Task: estimate the diffusion Monte Carlo result for rocksalt RbH (Fm-3m, No. 225) (on the r2SCAN+rVV10 structure).
Answer: crystal cohesive energy 1.84 eV per atom
In the lab, it shows a cohesive energy of 82.8 kcal/mol, or 1.8 eV per atom (298 K).

Task: estimate the r2SCAN+rVV10 result for monoclinic K4Ge(P2S6)2 (C2/c, No. 15).
Answer: crystal cohesive energy 3.60 eV per atom